DFT results

* CaCoCu₂O₄ [No. 123]: HSE06 (remark: doubtful: the cells may be in different spin or electronic states, so their differences needn't come from the stated change) formation energy from the elements -1.35 eV per atom
* MgCdHgTe3 [Imm2]: r2SCAN0 computed E_g 2.18 eV
* CoPdNi₄ [No. 65], +2.25% isotropic strain within the (001) plane: PET-OMat-S (machine-learned potential) atomic volume 11.8 Å³ per atom
* NiWTe [No. 156]: BEEF-vdW formation energy from the elements 0.63 eV per atom
* HfZr₂Co₃Zn₃In₃ [No. 44], +0.5% isotropic strain within the (001) plane: r2SCAN a-axis lattice constant 4.519 Å, lattice constant b 13.55 Å, lattice constant c 6.306 Å, crystallographic density D_x 9.277 g/cm^3, average distance from each atom to its closest neighbor 2.738 Å, shortest Hf nearest-neighbour distance 2.723 Å
* Ga4TeS3 [P3m1], -0.75% biaxial strain in the (0001) plane: r2SCAN+D3(BJ) lowest q = 0 optical phonon frequency ν_opt (minus sign if imaginary) 20.41 cm^-1
* chalcopyrite CuBSe2 [I-42d]: HSE12 computed E_g 2.72 eV
* HfZrGe2O8 [I-4m2]: r2SCAN+D3(BJ) formation energy from the elements -2.83 eV per atom